DFT results

We ran rev-vdW-DF2 on Ir(CH2CHCH)(CO)3 adsorbed on the Al/Ir termination of IrAl(110) and found that its net Bader charge of the adsorbate is -1.31 e, its work function change upon adsorption at one adsorbate per 1.79 nm² is 0.26 eV and its highest harmonic vibrational frequency of the adsorbate is 3015 cm⁻¹.
When the cyclo[C(CH2CH3)CH2CH2CH2CH2CH] surface species on ruthenium (10-15) is calculated with detailed balance with unit sticking on optB88-vdW//rev-vdW-DF2 (remark: the same calculation in rev-vdW-DF2 missed its lab check on binding energies), the log10 k_des(200 °C) in s⁻¹ is -4.0, the log10 k_des(300 °C) in s⁻¹ is -0.1 and the log10 k_des(400 °C) in s⁻¹ is 2.6.
When Y_Zr in B1 zirconium nitride is calculated with PBEsol (remark: not checked against measurements), the V_rel is 3.9 Å^3, the rate of change of formation energy with (001) in-plane biaxial tensile strain is -106 meV/% and the strain derivative of the defect formation energy under uniaxial tension along [100] is -44 meV/%.
We ran PBEsol on layered perovskite Sr4Ti3O10 (Ruddlesden-Popper type) with Ca occupying 4 of the Sr sites in every 2 formula units (lowest arrangement found, stress-free, space group Aea2, the ideal Ruddlesden-Popper cell's axes a ≤ b) (remark: not checked against measurements; the Ruddlesden-Popper cell can't hold tilts that may lower it; includes local shifts around the defects) and found that its mean Ti polar displacement along the a axis is 0.053 Å, its average Ti polar off-centering along b is 0.053 Å and its mean Ti polar displacement ⟨u_c⟩ is 0.000 Å.
When the surface reaction CH3CH(CH3)OH_ads → CH3CH(CH3)O_ads + H_ads on TiN(100), N/Ti termination is calculated with rev-vdW-DF2 (remark: not checked against measurements), the reaction energy with each species adsorbed separately is -0.22 eV.
We ran HSE06 on Fe_i in α-alumina (R-3c) (charge +3, spin 1/2, about Ci symmetry, nucleus: Al with 6 O at 1.80 to 2.10 Å, 2.85 Å from the atom with the most spin, mean of 2 alike, the higher in isotropic coupling's size of 2 such) and found that its ²⁷Al quadrupolar coupling constant is -3.06 MHz, its EFG asymmetry parameter η is 0.60, its ∫(ρ↑ − ρ↓) dV over the atom's Voronoi cell is 0.002 electrons, its PAW-sphere s spin population of the atom is 0.001 electrons and its l = 1 component of the spin population in the atom's PAW sphere is 0.001 electrons.
When an In atom (neighbours O at 2.07, 2.09, 2.11, 2.18 and 2.44 Å; nearest metal Ga at 3.12 Å; 2.35 Å from the defect) at an O vacancy (charge +1; the missing O was bonded to 2 In and 1 Ga; nearest metals Ga at 1.7 Å, In at 2.0 Å, In at 2.3 Å, Ga at 3.4 Å and Ga at 3.4 Å) in amorphous oxide of In and Ga in the atomic ratio 1:2 is calculated with HSE06 on r2SCAN geometries (remark: not checked against measurements; a learned potential made the glass; this method's Ga and In couplings were 30 to 70% too small in two measured radicals; the isotropic part lacks core polarization; this form is never the stable one in HSE06), the ¹¹⁵In Fermi contact hyperfine coupling is 102 MHz, the ¹¹⁵In HFCC (smallest-magnitude principal component) is 97.0 MHz, the principal ¹¹⁵In hyperfine coupling constant of intermediate magnitude is 99.0 MHz and the principal hyperfine parameter A_ii of ¹¹⁵In (largest in magnitude) is 112 MHz.
We ran r2SCAN + a Boltzmann size-effect model on CdCu2 Laves phase (P6_3/mmc) ((10-10) top surface, current in that plane and perpendicular to [-12-10], single crystal with fully diffuse surfaces) (remark: not checked against measurements; its bulk resistivity comes from a calculation that missed its lab check) and found that its electrical resistivity at T = 295 K for a square cross-section interconnect line with 5 nm width is 30.4 uOhm cm, its electrical resistivity at T = 295 K for a square cross-section interconnect line with 10 nm width is 19.2 uOhm cm and its electrical resistivity at T = 295 K for a square cross-section interconnect line with 20 nm width is 13.5 uOhm cm.
When a surface Ti atom (bonded to 4 O, and to F of the adsorbate; 0.8 Å below the adsorbate-free surface's top heavy atom) beside reacted MoF6 (split into F5Mo (on O and Ti) and F (on Ti)) on TiO2(101) (anatase, clean surface) (coverage 0.86 per nm²) is calculated with PBEsol ΔSCF on r2SCAN+rVV10 geometries (remark: its lab check passed, but had no case like this; its calibration, in a metal, may not carry over; other products may be lower; less sure, as electrons probably drifted into a level that the hole pulls down; less sure for a transition metal in a compound), the Ti 2p3/2 XPS peak position on a binding-energy scale zeroed at the adsorbate-free surface's vacuum level and calibrated with one measured line is 463.12 eV.
We ran scalar-relativistic MP2 on an isolated Rb⁰–W⁰ atom pair (lowest electronic state found, relative to the separate atoms) (remark: not checked against measurements) and found that its interaction energy ΔE_int at 0.6 Å is 1681.1 eV, its interaction energy ΔE_int at 0.7 Å is 951.2 eV, its interaction energy ΔE_int at 0.8 Å is 572.6 eV, its interaction energy ΔE_int at 0.9 Å is 356.1 eV and its interaction energy ΔE_int at 1 Å is 225.3 eV.
When the reaction MoO2(C2H5)Br* → MoO2(C2H4)Br* + H* on Mo(110) is calculated with rev-vdW-DF2, the TS C···H distance (bond cleavage) is 1.48 Å, the abs(ν_imag) at the TS, rigid slab is 806 cm⁻¹, the Q_ads^TS (Bader, net) is -2.64 e and the ZPE difference between transition state and initial state is -0.18 eV.
When one Y atom on free-standing monolayer 1T-TiS2 with two S vacancies, one in each face and as close as they can be is calculated with r2SCAN+rVV10 (remark: this method missed its lab check; includes a lasting relaxation of the sheet; the empty opening is metastable), the binding strength at the deepest site, measured from the isolated atom (positive if bound) is 5.98 eV, the relative energy of the permeation transition state (reference: isolated atom) is -4.95 eV, the E_f at the lowest-energy site (μ_Y = bulk Y) is -1.65 eV, the ΔE_TS for passing through the sheet (ref. bulk Y) is -0.61 eV, the energy at the most stable site relative to an adatom on the pristine sheet is 0.57 eV and the energy relative to an adatom on the pristine sheet at the transition state for passing through is 1.60 eV.
When the etch reaction GaF3(s) + 2 HCl(g) → GaFCl2(g) + 2 HF(g) of bulk GaF3 (R-3c) is calculated with HSE06-D3(BJ)//r2SCAN+rVV10 (remark: only r2SCAN+rVV10 has a lab check's verdict), the overall reaction energy, normalized per atom removed is 1.61 eV.
We ran PBEsol + a Boltzmann size-effect model on MoAl5 (R-3c) (averaged over orientations, single crystal with fully diffuse surfaces) (remark: not checked against measurements; its bulk resistivity comes from a calculation that missed its lab check) and found that its ρ_film (5 nm, 295 K) is 41.1 uOhm cm, its ρ_film (10 nm, 295 K) is 30.9 uOhm cm, its ρ_film (20 nm, 295 K) is 25.4 uOhm cm and its ρ_film (50 nm, 295 K) is 22.1 uOhm cm.
We ran RPBE//rev-vdW-DF2 on the elementary step RhCl(PF3)2* + AlH3* → Rh(PF3)2* + AlH3Cl* on Al/Rh-terminated RhAl(110) (remark: this method puts whole depositions too far uphill) and found that its reaction energy with each species adsorbed separately is -1.18 eV.
When an O atom (bonded to 1 In and 3 Zn; 3.74 Å from the defect) at an O vacancy (charge 0; the missing O was bonded to 1 In, 2 Ga and 1 Zn; nearest metals Ga at 1.7 Å, Ga at 1.7 Å, Zn at 1.8 Å, In at 2.7 Å and Ga at 3.2 Å) in amorphous mixed oxide of indium, gallium and zinc in the atomic proportions 1:3:6 is calculated with r²SCAN (remark: not checked against measurements; a learned potential made the glass; with the core hole its sign may differ), the initial-state O 1s core-level binding energy shift relative to the O average in the defect-free film is -0.32 eV and the O 1s binding energy shift in the initial-state approximation, relative to the same atom without the defect is 0.05 eV.
We ran HSE06 ΔSCF on r2SCAN+rVV10 geometries on a surface O atom (bonded to 2 Hf, and to Si of the adsorbate; 0.1 Å above the adsorbate-free surface's top heavy atom) beside reacted SiMe2(NMe2)2 (split into C4H12NSi (on Hf and O) and C2H6N (on Hf)) on bare monoclinic-phase HfO2 (-111) substrate (coverage 0.76 per nm²) (remark: its lab check passed, but had no case like this; other products may be lower) and found that its O 1s XPS peak position on a binding-energy scale zeroed at the adsorbate-free surface's vacuum level and calibrated with one measured line is 536.37 eV and its O 1s binding energy shift relative to the substrate peak is 0.89 eV.
We ran a mean-field microkinetic model on optB88-vdW//rev-vdW-DF2 (worse than guessing on published processes) on thermal ALD of CoSi on Co/Si-terminated CoSi(100) from Co(acac)2, then Si2Cl6, then H2 (doses: 10 Pa for 2 s then 100 Pa for 10 s then 100 Pa for 10 s, with 5 s purges, acac: acetylacetonate) (remark: this model missed its lab check; growth from the precursor alone may be false; the model has no sink for the precursor's carbon, so any that stays limits growth; some by-products' volatility is assumed; self-limited growth, off the film's composition) and found that its net Co GPC at 400 °C is 2.0 atoms/nm² and its net Si GPC at 400 °C is 0.63 atoms/nm².
When an O atom (bonded to 2 In and 1 Ga; 2.67 Å from the defect) at an O vacancy holding one H (charge -1; as H on metal; the missing O was bonded to 1 In, 1 Ga and 2 Zn; nearest metals Ga at 1.9 Å, Zn at 2.0 Å, In at 2.2 Å, Zn at 2.7 Å and Ga at 3.5 Å) in amorphous InGaZnO4 with a low mass density of 5.53 g cm⁻³ is calculated with r²SCAN (remark: not checked against measurements; a learned potential made the glass; it may ionize in a larger cell; metals trap two of the electrons, and in HSE06 such forms are almost never as stable as charge +1; without the cell's charged background, about 0.2 eV higher per unit of positive charge; with the core hole its sign may differ), the initial-state O 1s core-level binding energy shift relative to the O average in the defect-free film is 0.15 eV and the O 1s binding energy shift in the initial-state approximation, relative to the same atom without the defect is -0.02 eV.
We ran PBEsol ΔSCF on r2SCAN geometries on an Al atom (bonded to 3 O at 1.72 to 1.77 Å and 1 N at 1.88 Å; bonded to the added N; 2.6 Å into the amorphous Al2O3 from the electrode's outer plane) at interstitial N (1.0 Å outside the electrode's outer plane) in a stack of amorphous Al2O3 film with TiN(001) top and bottom electrodes and 5.2 × 10¹⁴ cm⁻² of extra oxygen (remark: atoms' shifts narrowly missed their lab check; one small model of the interface; the stack has a lower, rebuilt form; includes a wider rearrangement of the stack; atoms move off their sites; the frozen core made Al's shifts 12% off in test molecules) and found that its E_B(Al 2p, with defect) − E_B(Al 2p, same atom without defect) is -0.62 eV, its contribution of initial-state effects to the aluminum 2p XPS shift compared with the same atom without the defect is -0.45 eV and its final-state relaxation contribution to the Al 2p BE shift vs. the same atom with no defect is -0.17 eV.
We ran rev-vdW-DF2 on an ordered monolayer of the carboxylic acid C13H26O2 (R-COOH → RCOO* + ½ H2, R = dodecyl) on clean Cu(111) (4.55 molecules per nm², 1 per cell) and found that its number of gauche defects in the tails is 0 per cell, its average number of molecule–surface bonds is 2 per molecule and its average adsorbate–substrate bond length d(O–Cu) is 2.00 Å.
When the reaction O-Zr(C5H5)(NMe2)2* → O-Zr(C5H5)(NMeCH2)* + HNMe2 (hydrogen transfer between ligands; following O-H* + ZrCp(NMe2)3 → O-Zr(C5H5)(NMe2)2* + HNMe2; the grafted Zr is bonded to two O of the surface) on hydroxylated ZrO2 (monoclinic) (-111), 4.5 bridging OH/nm^2 (1.33 nm² cell) is calculated with r2SCAN+rVV10 (remark: not checked against measurements), the energy of reaction to the separated products is 2.42 eV, the reaction energy to the separated products at the best site found is 1.92 eV, the surface reaction energy excluding product desorption is 1.75 eV and the energy of desorption of the gaseous product is 0.67 eV.
We ran ωB97M-V//ωB97X-D3(BJ) on the fragmentation of gas-phase SnF(NH2)⁺ to NH2⁺ and neutral SnF (remark: not checked against measurements) and found that its dissociation energy at 0 K is 5.37 eV.
We ran LAK on r2SCAN geometries on an O atom (bonded to 4 In; 3.53 Å from the defect) at interstitial H (charge -1; as a hydroxyl; nearest metals In at 2.6 Å, Ga at 2.8 Å, Ga at 2.8 Å, In at 2.9 Å and Ga at 3.0 Å) in amorphous oxide of In and Ga in the atomic ratio 3:1 (remark: such values missed their lab check; a learned potential made the glass; it may ionize in a larger cell; metals trap two of the electrons, and in HSE06 such forms are almost never as stable as charge +1) and found that its ¹⁷O quadrupole coupling constant (C_Q) is -2.03 MHz.
When the dissociation of adsorbed H2 into 2 H adatoms on Ir(111) with CH2CHCH2 preadsorbed at 2.9 nm⁻² (1.03 nm² cell) is calculated with harmonic transition-state theory on optB88-vdW//rev-vdW-DF2 (remark: the same calculation in rev-vdW-DF2 missed its lab check on clean surfaces' barriers; the saddle is mainly another motion than the bond's breaking), the decadic logarithm of the forward rate coefficient in s⁻¹ at 200 °C is 11.3, the decadic logarithm of the forward rate coefficient in s⁻¹ at 300 °C is 11.5, the decadic logarithm of the forward rate coefficient in s⁻¹ at 400 °C is 11.7, the log10 of the reverse rate coefficient in s⁻¹ per surface site at 300 °C, for unit coverages of the reacting species is 6.0 and the log10 of the probability of reaction per impinging gas molecule at 300 °C, provided the layer does not block it is -1.2.
When tetragonal (P42/nmc) ZrO2 with Y on 6.25% of the cation sites and Nb on 6.25% of the cation sites (stress-free, one quasi-random Zr28Y2Nb2O64 cell) is calculated with r2SCAN+rVV10 (remark: not checked against measurements), the bulk modulus K (VRH) is 188 GPa and the shear modulus (Voigt–Reuss–Hill average) is 67 GPa.
When a surface O atom (bonded to H and Si; 1.0 Å below the surface's top heavy atom; one of 3 alike) of amorphous Si2N2O with 1.7 NH2, 3.4 OH and 3.4 NH per nm² is calculated with r2SCAN ΔSCF on r2SCAN+rVV10 geometries (remark: its lab check passed, but had no case like this; one small patch, and a learned potential made the glass; the surface is metastable, as it has a lower form), the oxygen 1s ionisation energy referred to the vacuum level and calibrated against one measured line is 537.09 eV, the O 1s binding energy shift relative to the substrate peak is 0.74 eV, the O 1s initial-state shift vs. the substrate line is -0.11 eV and the final-state relaxation term in BE(O 1s) − BE(substrate O 1s) is 0.85 eV.
When the reaction Mo(cht)(CO)3 → Mo(cht)(CO)2* + CO (Mo(cht)(CO)3 = tricarbonyl(cycloheptatriene)molybdenum) on amorphous MoO3 with 4.1 OH per nm² (a model of molybdenum's native oxide) (1.46 nm² cell) is calculated with optB88-vdW//r2SCAN+rVV10 (remark: not checked against measurements; one patch of a glass that a learned potential made), the energy of the separated products relative to the separated reactants is -0.19 eV.
We ran r2SCAN+rVV10//rev-vdW-DF2 on the reaction TiCp2* → Ti(Cp)* + (Cp)* on Si-terminated C54-TiSi2(111) (remark: this method puts whole depositions too far uphill; the surface itself rearranges) and found that its reaction energy with each species adsorbed separately is -0.59 eV.
When the aqueous SiH(SiH3)2-H + H2O reaction (Si-H cleavage, Si cluster model) (1 further explicit water, in pure water, direct path with no adduct) is calculated with ωB97M-V/C-PCM//B3LYP-D4 (remark: this method missed its lab check; the change with temperature is unreliable), the log10 of the Eyring rate constant per bond (s⁻¹) in pure water at 80 °C is -13.0 and the log10 of the Eyring rate constant per bond (s⁻¹) in pure water at 160 °C is -9.6.
We ran r2SCAN + T-matrix and Boltzmann transport on interstitial F in C (Fd-3m) (neutral, 1 unpaired electron, 1e20 defects/cm³) (remark: this method missed its lab check; leaves out scattering by the defect's spin or reorientation; rough, as an atom is too loosely held to be harmonic) and found that its relative reduction in κ_ph (300 K) is 65 % and its excess thermal resistivity at 300 K is 0.78 m K/kW.
When a Zn atom (with a share of the trapped electrons; neighbours O at 1.91, 2.02 and 2.07 Å; nearest metal Zn at 2.58 Å; 1.79 Å from the defect) at an O vacancy (charge 0; the missing O was bonded to 1 In and 3 Zn; nearest metals Zn at 1.7 Å, Zn at 1.8 Å, Zn at 2.1 Å, In at 2.2 Å and Zn at 2.9 Å) in amorphous oxide of In and Zn in the atomic ratio 1:5 is calculated with r²SCAN (remark: such values missed their lab check; a learned potential made the glass; it may ionize in a larger cell), the ⁶⁷Zn quadrupolar coupling constant C_Q is -16.7 MHz and the EFG asymmetry parameter η is 0.68.